Calculated properties

4H-SiC, B_Si-Cᵢ pair, 4H polytype, charge 0, spin 1/2, on the hexagonal site of Si, about Cs symmetry, nucleus: C with 1 B at 1.46 Å and 2 C at 1.52 Å, part of the defect and with the most spin
functional: HSE
isotropic ¹³C hyperfine coupling constant: 84.9 MHz
dipolar ¹³C hyperfine coupling constant T (A∥ = a_iso + 2T): 61.0 MHz
spin-up minus spin-down electron count in the atom's Voronoi cell: 0.594 electrons
N_s↑ − N_s↓ in the atom's PAW sphere: 0.023 electrons
spin-up minus spin-down p occupation in the atom's PAW sphere: 0.334 electrons

C (Fd3̄m, cubic), V_C-V_C pair, charge +1, spin 1/2, about Cs symmetry, nucleus: C with 3 C at 1.49 to 1.51 Å, with the most spin, mean of 2 alike
functional: r2SCAN on HSE06 geometries
remark: may be spin-contaminated; in a test radical the isotropic part was over 25% off the all-electron value
isotropic ¹³C hyperfine coupling constant: 183 MHz
dipolar ¹³C hyperfine coupling constant T (A∥ = a_iso + 2T): 45.0 MHz